First-principles data

* ThTaC2 (R-3m): r2SCAN V/N 14.4 Å³ per atom
* Rb2Zn5Sb4 (Cmcm): r2SCAN crystal density 5.56 g cm⁻³, decomposition energy (negative if stable) -1 meV per atom, cohesion energy 2.04 eV atom⁻¹
* Ca5Al2Sb6 (Pbam): r²SCAN+rVV10 ΔEf -0.95 eV atom⁻¹
* Al24 In8 P31 Sb1 (R3m): r²SCANh calculated VBM–CBM gap 2.27 eV
* Sn1 Y1 Zr2 (Cmcm), (010)-oriented surface: r2SCAN workfunction 2.90 eV
* Ca1 N3 Ti2 (P-3m1), (10-12)-oriented surface: r2SCAN (remark: on (10−12), C next to Ca, H to N) dissociative chemisorption energy of CH4 with fragments on neighbouring sites at the r²SCAN level 0.28 eV
* As3 Cd2 P1 Si2 (C2): r²SCAN+rVV10 shear modulus G 36 GPa, modulus of elasticity 93 GPa
* Li2HfMoO6 (Pc): r2SCAN net magnetization 0.00 μB/atom
* Ga4 In1 Sb5 (R3m), magnesium at the gallium position (Mg(Ga)): a hydrogen-like model (on r²SCAN+rVV10's band mass) (remark: a hydrogen-like estimate) acceptor transition level relative to the valence band maximum 0.02 eV, min(ET − EV, EC − ET) for the deepest defect level 0.02 eV
* Ni1 Sc1 Sn1 (Pnma), (101)-oriented surface, no spin: r2SCAN surface energy 1.23 J m⁻²
* Ga1 Ge1 Sb1 (P-3m1): r²SCAN+rVV10 calculated VBM–CBM gap 0.00 eV
* monoclinic zinc metasilicate pyroxene: r²SCAN+rVV10 net magnetization 0.00 μB/atom
* Cs2MnF6 (Fm-3m): r²SCAN+U crystal density 4.03 g cm⁻³, decomposition energy (negative if stable) -63 meV per atom; vs measured: density = 4.068 g/cm³ (K2PtCl6 type, X-ray density)
* Ca1 Rh1 Si3 (I4mm): r2SCAN ΔEf -0.64 eV atom⁻¹
* Ta2Si (Fddd): r2SCAN V/N 16.0 Å³ per atom
* Co13Ni2 (P-1), (001) surface: r2SCAN (remark: on (001), O next to Co, H to Co and Ni) ΔE‡_diss(H2O*, r²SCAN) 0.78 eV, kinetic barrier to dissociative adsorption of H2O gas with the r2SCAN meta-GGA 0.28 eV, dissociative chemisorption energy of H2O with fragments on neighbouring sites at the r²SCAN level -0.97 eV, r2SCAN transition-state energy for H2O dissociation 0.283 eV
* K1 O2 Sb1 (C2/c): r2SCAN V/N 18.8 Å³ per atom
* Ba3Ti2O7 (Fmm2): HSE06 calculated direct band gap 4.03 eV
* Ba1 Hf7 Ir1 O16 (P1), (2-12)-oriented surface: r2SCAN (remark: may be polar) surface energy 1.07 J m⁻²
* Bi1 Sc6 Se3 (P2_1/m): r2SCAN crystal density 5.23 g cm⁻³, decomposition energy (negative if stable) 100 meV per atom, cohesion energy 4.60 eV atom⁻¹, density of states at the Fermi level 0.64 per eV per atom
* Cu1 Ta1 Ti1 (P4/nmm): r2SCAN net magnetization 0.00 μB/atom
* In2AlSb3 (I-4m2), (100) surface: r2SCAN surface energy 0.50 J m⁻²
* Cu1 Hf1 Mn1 Se4 (Imma): r2SCAN ΔEf -0.97 eV atom⁻¹
* Sr5Cu2N4 (P4/ncc): HSE06 calculated direct band gap 0.77 eV, calculated band gap with SOC 0.75 eV
* ZnBeSi2N4 (I-4): optB86b-vdW V/N 9.4 Å³ per atom
* ZnNi15Si8O32 (C2/m): r²SCAN+U shear modulus G 108 GPa, modulus of elasticity 280 GPa
* Nb1 Tc2 Ti1 (Fm-3m): r²SCAN+rVV10 shear modulus G 104 GPa, modulus of elasticity 273 GPa
* perovskite gadolinium orthogallate: HSE06 (on a learned potential's structures, which DFT didn't relax again where its forces were small, with any size correction from that potential's own relaxations, and in HSE06's lattice) lowest barrier to long-range interstitial Cu migration with the HSE06 hybrid functional 0.683 eV
* Ge2 Ir1 La3 (Pnma): PBEsol crystal density 8.15 g cm⁻³, decomposition energy (negative if stable) -12 meV per atom, density of states at the Fermi level 0.35 per eV per atom
* Hf1 Ir1 Ni2 (P4/mmm): r2SCAN highest magnetic moment on any atom 0.28 μ_B, magnetic polarization J 0.11 T, unsigned degree of spin polarisation at EF 58 %, energy gain of the FM state over the most stable alternative spin configuration 6 meV per magnetic atom
* MgZn2S3 (Fdd2): r²SCAN+rVV10 calculated VBM–CBM gap 3.10 eV
* Hg24 Rh1 Se32 Zn7 (I-42m): r²SCAN+rVV10 incompressibility 57 GPa